First-principles data

- InGa₆P₅As₂ (R3m, No. 160), -1.5% uniaxial strain along [11-20]: HSE06 theoretical bandgap energy 1.2 eV
- ordered In₀.₅Al₀.₅S (I4/mcm, No. 140): PBEsol (remark: without LO-TO splitting) highest optical phonon frequency at Γ 507 cm^-1
- Mg₂AuGaSe₄ (I4̄2m, No. 121), at 4 GPa: r2SCAN V/N 24 Å³/atom
- CsHF (C2/m, No. 12): PBEsol theoretical bandgap energy 5.6 eV